{"compound": "Co1 Ge6 Na9 O18", "space_group": "R3c, no. 161", "method": "HSE06 hybrid DFT", "calculated minimum vertical gap between the valence and conduction bands [eV]": 4.61, "calculated SOC-corrected band gap [eV]": 4.60}
{"compound": "Ge₃N₄ (trigermanium tetranitride)", "space_group": "Pmn2₁, no. 31", "method": "HSE06 hybrid DFT", "calculated minimum vertical gap between the valence and conduction bands [eV]": 3.17}
{"compound": "As1 Ga1 Se1 Si1", "space_group": "P-6m2, no. 187", "method": "HSE06 hybrid DFT", "calculated minimum vertical gap between the valence and conduction bands [eV]": 2.18}
{"compound": "PtSnO4", "space_group": "P21212", "method": "HSE06 hybrid DFT", "calculated minimum vertical gap between the valence and conduction bands [eV]": 2.54}
{"compound": "Cu1 Se3 Tl1 Zr1", "space_group": "Cmcm, no. 63", "method": "HSE06 hybrid DFT", "calculated minimum vertical gap between the valence and conduction bands [eV]": 1.09}
{"compound": "Ag3 Cu3 N12 Pa4 Ta2", "space_group": "P-62m, no. 189", "method": "HSE06 hybrid DFT", "calculated minimum vertical gap between the valence and conduction bands [eV]": 2.15, "theoretical density [g/cc]": 8.95}
{"compound": "ordered Ge₀.₈₇₅Si₀.₁₂₅", "space_group": "P6₃mc, no. 186", "method": "r2SCANh", "calculated minimum vertical gap between the valence and conduction bands [eV]": 0.65, "theoretical density [g/cc]": 5.01, "energy relative to competing phases [meV/atom]": 19}
{"compound": "ordered Mg₀.₃₇₅Cd₀.₆₂₅Sb", "space_group": "P1, no. 1", "method": "HSE06 hybrid DFT", "calculated minimum vertical gap between the valence and conduction bands [eV]": 1.03}